Calculated properties

B1 magnesium sulfide | MS2 | conduction-band effective mass 0.35 m0